Computed values

When yttrium on the hafnium site complexed with nitrogen on the oxygen site (Y_Hf–N_O) in monoclinic HfO2 (charge -1, spin 1/2, on the O site with 4 Hf at a mean 2.20 Å, about C1 symmetry, nucleus: O with 4 Hf at 2.12 to 2.30 Å, 2.6 Å from the atom with the most spin) is calculated with r2SCAN on HSE06 geometries (remark: this charge is never the stable one), the ¹⁷O CQ is -0.79 MHz and the spin-up minus spin-down electron count in the atom's Voronoi cell is 0.034 electrons.
When silicon on the aluminum site complexed with carbon on the oxygen site (Si_Al–C_O) in α-Al2O3 [R-3c] (charge +1, spin 1, about C1 symmetry, nucleus: O with 4 Al at 1.85 to 2.03 Å, 2.58 Å from the atom with the most spin) is calculated with r2SCAN on HSE06 geometries, the ¹⁷O CQ is 2.49 MHz and the spin-up minus spin-down electron count in the atom's Voronoi cell is 0.072 electrons.